* (0001)-oriented ilmenite-type lithium niobate surface, 14.2 Å thin film: PBEsol IP 6.75 eV